Simulation summary

| Crystal | Symmetry | Functional | Remark | Result | experiment |
|---|---|---|---|---|---|
| As4HfMo | Cm | PET-OMAD-S (machine-learned potential) | - | shear modulus (Hill average) 76.29 GPa; Young's modulus (Hill average) 189.8 GPa | - |
| Al3GaAs4 | P-43m | PET-OMat-S+D3(BJ) (machine-learned potential) | - | shear modulus (Hill average) 39.65 GPa; Young's modulus (Hill average) 100.4 GPa; energy of mixing from AlAs and GaAs in the F-43m structure 0.702 meV/atom; Poisson's ratio (Hill average) 0.266; Vickers hardness (empirical estimate) 5.986 GPa; longitudinal speed of sound in a polycrystal 5.509 km/s | - |
| AlCu2InO4 | C2/m | PBE | - | shear modulus (Hill average) 52.37 GPa; Young's modulus (Hill average) 139.8 GPa; Poisson's ratio (Hill average) 0.335; longitudinal speed of sound in a polycrystal 6.116 km/s; transverse speed of sound in a polycrystal 3.049 km/s | - |
| Bi2MgNi2Ti | R3m | MACE-MPA-0 (machine-learned potential) | - | shear modulus (Hill average) 38.34 GPa; Young's modulus (Hill average) 98.56 GPa; elastic constant C11 128.6 GPa; elastic constant C12 53.37 GPa; elastic constant C13 50.86 GPa; elastic constant C33 121.5 GPa | - |
| SeSn2Te | P4/mmm | r2SCAN | doubtful | shear modulus (Hill average) 30.32 GPa; Young's modulus (Hill average) 75.39 GPa; Poisson's ratio (Hill average) 0.243; longitudinal speed of sound in a polycrystal 3.800 km/s; transverse speed of sound in a polycrystal 2.214 km/s; elastic Debye temperature 235.9 K | - |
| BaF8Sr3 | C2/m | PBEsol | - | shear modulus (Hill average) 31.10 GPa; Young's modulus (Hill average) 81.21 GPa; Poisson's ratio (Hill average) 0.305 | - |
| Al3Co | Pm-3m | PET-OMat-S (machine-learned potential) | - | shear modulus (Hill average) 61.90 GPa; Young's modulus (Hill average) 160.7 GPa; highest zone-centre vibration of the computed cell 398.6 cm⁻¹; energy of mixing from Al and Co in the Fm-3m structure -226.5 meV/atom; Poisson's ratio (Hill average) 0.298; longitudinal speed of sound in a polycrystal 7.091 km/s | - |
| Cl8HfZr | P2 | LDA | - | shear modulus (Hill average) 9.94 GPa; Young's modulus (Hill average) 25.65 GPa; highest zone-centre vibration of the computed cell 408.6 cm⁻¹; energy of mixing from HfCl4 and ZrCl4 in the P2/c structure -0.217 meV/atom | - |
| Mn4CoIr3Si4 | Pm | PET-OMat-S (machine-learned potential) | - | shear modulus (Hill average) 76.20 GPa; Young's modulus (Hill average) 196.6 GPa; highest zone-centre vibration of the computed cell 449.5 cm⁻¹; energy of mixing from MnCoSi and MnIrSi in the Pnma structure 9.477 meV/atom; Poisson's ratio (Hill average) 0.290; longitudinal speed of sound in a polycrystal 5.095 km/s | - |
| SiGe3 | P-4m2 | PBE | - | shear modulus (Hill average) 50.77 GPa; Young's modulus (Hill average) 121.9 GPa; energy of mixing from Si and Ge in the Fd-3m structure 19.43 meV/atom; Poisson's ratio (Hill average) 0.201; longitudinal speed of sound in a polycrystal 5.523 km/s; transverse speed of sound in a polycrystal 3.380 km/s | - |
| TiVSi4 | P21/m | PET-OMat-S (machine-learned potential) | - | shear modulus (Hill average) 85.35 GPa; Young's modulus (Hill average) 213.0 GPa; Poisson's ratio (Hill average) 0.248; longitudinal speed of sound in a polycrystal 7.731 km/s; transverse speed of sound in a polycrystal 4.476 km/s; elastic Debye temperature 617.9 K | - |
| Ag3Sn2Zr3 | P4mm | PET-OMat-S (machine-learned potential) | - | shear modulus (Hill average) 31.99 GPa; Young's modulus (Hill average) 85.76 GPa; elastic constant C11 123.2 GPa; elastic constant C12 67.99 GPa; elastic constant C13 77.79 GPa; elastic constant C33 113.0 GPa | - |
| N2ScY | Pmmn | PET-MAD-S 1.6 (machine-learned potential) | - | shear modulus (Hill average) 133.8 GPa; Young's modulus (Hill average) 315.1 GPa; Poisson's ratio (Hill average) 0.178; longitudinal speed of sound in a polycrystal 8.140 km/s; transverse speed of sound in a polycrystal 5.095 km/s; elastic Debye temperature 709.8 K | - |
| Ti5NiBSi2 | Amm2 | MACE-MPA-0 (machine-learned potential) | - | shear modulus (Hill average) 88.62 GPa; Young's modulus (Hill average) 222.2 GPa; highest zone-centre vibration of the computed cell 462.6 cm⁻¹; energy of mixing from Ti6BSi2 and Ni6BSi2 in the P-62m structure -46.84 meV/atom; Poisson's ratio (Hill average) 0.254; longitudinal speed of sound in a polycrystal 7.428 km/s | - |
| Al2AsInP2 | P3m1 | GFN1-xTB (tight binding) | - | shear modulus (Hill average) 26.58 GPa; Young's modulus (Hill average) 70.45 GPa; elastic constant C11 106.4 GPa; elastic constant C12 53.39 GPa; elastic constant C13 43.54 GPa; elastic constant C33 111.4 GPa | - |
| Hf4CN3 | C2/m | PET-OMat-S (machine-learned potential) | - | shear modulus (Hill average) 151.0 GPa; Young's modulus (Hill average) 377.0 GPa; Poisson's ratio (Hill average) 0.248; longitudinal speed of sound in a polycrystal 5.801 km/s; transverse speed of sound in a polycrystal 3.357 km/s; elastic Debye temperature 486.0 K | - |
| Hf2SSe3 | C2/m | PET-OMat-S+D3(BJ) (machine-learned potential) | - | shear modulus (Hill average) 28.05 GPa; Young's modulus (Hill average) 67.75 GPa | - |
| N2NbTa | P-6 | PET-OMAD-S (machine-learned potential) | - | shear modulus (Hill average) 164.7 GPa; Young's modulus (Hill average) 412.9 GPa; elastic constant C11 460.6 GPa; elastic constant C12 206.8 GPa; elastic constant C13 146.9 GPa; elastic constant C33 593.5 GPa | - |
| BiSbSTe2 | R3m | PBE+D3(BJ) | - | shear modulus (Hill average) 24.01 GPa; Young's modulus (Hill average) 59.64 GPa; elastic constant C11 85.69 GPa; elastic constant C12 21.77 GPa; elastic constant C13 25.29 GPa | - |
| InGaS3 | R3c | PET-OMAD-S (machine-learned potential) | - | shear modulus (Hill average) 25.77 GPa; Young's modulus (Hill average) 69.77 GPa; elastic constant C11 137.5 GPa; elastic constant C12 68.71 GPa; elastic constant C13 46.89 GPa; elastic constant C33 120.7 GPa | - |
| GeO6Ti2 | C2 | MACE-MPA-0 (machine-learned potential) | - | shear modulus (Hill average) 17.02 GPa; Young's modulus (Hill average) 39.49 GPa; highest zone-centre vibration of the computed cell 882.2 cm⁻¹; energy of mixing from GeO2 and TiO2 in the P3121 structure -7.791 meV/atom | - |
| Ga2In2SSe3 | P3m1 | PBE+D3(BJ) | - | shear modulus (Hill average) 16.09 GPa; Young's modulus (Hill average) 40.78 GPa; elastic constant C11 76.11 GPa; elastic constant C12 22.99 GPa | - |
| PdPtS2Se2 | P2_1/c | PET-MAD-S 1.6 (machine-learned potential) | doubtful: it relaxed to a cell whose proportions differ from the given one's by over 8% | shear modulus (Hill average) 18.40 GPa; Young's modulus (Hill average) 46.37 GPa; Poisson's ratio (Hill average) 0.260; longitudinal speed of sound in a polycrystal 2.971 km/s; transverse speed of sound in a polycrystal 1.693 km/s; elastic Debye temperature 198.2 K | - |
| IrNiSi2 | Pmc21 | MACE-MPA-0 (machine-learned potential) | - | shear modulus (Hill average) 75.62 GPa; Young's modulus (Hill average) 198.7 GPa | - |
| Ge4NbO16Ti2Zr | I222 | MACE-MPA-0 (machine-learned potential) | - | shear modulus (Hill average) 55.20 GPa; Young's modulus (Hill average) 148.5 GPa; highest zone-centre vibration of the computed cell 774.9 cm⁻¹; energy of mixing from Ge2ZrTiO8 and Ge2NbTiO8 in the C222 structure -18.60 meV/atom; Poisson's ratio (Hill average) 0.345; longitudinal speed of sound in a polycrystal 7.054 km/s | - |
| Mo2WSe3Te3 | Cm | PET-OMat-S+D3(BJ) (machine-learned potential) | - | shear modulus (Hill average) 35.99 GPa; Young's modulus (Hill average) 87.55 GPa; highest zone-centre vibration of the computed cell 311.9 cm⁻¹; energy of mixing from MoSeTe and WSeTe in the R3m structure 0.119 meV/atom; Poisson's ratio (Hill average) 0.216 | - |
| AsNbPTa | Cm | PET-OMAD-S (machine-learned potential) | - | shear modulus (Hill average) 92.31 GPa; Young's modulus (Hill average) 235.9 GPa; Poisson's ratio (Hill average) 0.278 | - |
| ferroelectric LiNbO3 | R3c | MACE-MPA-0+D3(BJ) (machine-learned potential) | - | shear modulus (Hill average) 51.77 GPa; Young's modulus (Hill average) 133.1 GPa; elastic constant C11 185.8 GPa; elastic constant C12 62.38 GPa; elastic constant C13 59.17 GPa; elastic constant C33 195.6 GPa | shear modulus = 66.2 GPa (trigonal, single crystal, 293 K, Hill average of single-crystal constants, adiabatic, resonance), Young's modulus = 170 GPa, C11 = 203 GPa (trigonal, 298 K), C12 = 53 GPa (single crystal), C13 = 75 GPa (single crystal), C33 = 245 GPa (single crystal, constant field) |
| KNaPdH4 | I-4m2 | PBEsol | - | shear modulus (Hill average) 8.22 GPa; Young's modulus (Hill average) 21.52 GPa; highest zone-centre vibration of the computed cell 1874 cm⁻¹; energy of mixing from Na2PdH4 and K2PdH4 in the I4/mmm structure 25.04 meV/atom; Poisson's ratio (Hill average) 0.310; longitudinal speed of sound in a polycrystal 3.377 km/s | - |
| CoCuTe4 | P2_1/c | MACE-MPA-0 (machine-learned potential) | - | shear modulus (Hill average) 39.02 GPa; Young's modulus (Hill average) 97.24 GPa; Poisson's ratio (Hill average) 0.246; longitudinal speed of sound in a polycrystal 3.861 km/s; transverse speed of sound in a polycrystal 2.240 km/s; elastic Debye temperature 262.1 K | - |
| CCaMgO6Si | R3 | MACE-MPA-0 (machine-learned potential) | - | shear modulus (Hill average) 31.28 GPa; Young's modulus (Hill average) 82.69 GPa; highest zone-centre vibration of the computed cell 1316 cm⁻¹; Poisson's ratio (Hill average) 0.322; longitudinal speed of sound in a polycrystal 6.556 km/s; transverse speed of sound in a polycrystal 3.359 km/s | - |
| Hf3S6Se2Sn | C2/m | PBE+D3(BJ) | - | shear modulus (Hill average) 22.63 GPa; Young's modulus (Hill average) 56.31 GPa; highest zone-centre vibration of the computed cell 323.9 cm⁻¹; energy of mixing from Sn2SeS3 and Hf2SeS3 in the P-3m1 structure 41.97 meV/atom; Poisson's ratio (Hill average) 0.244 | - |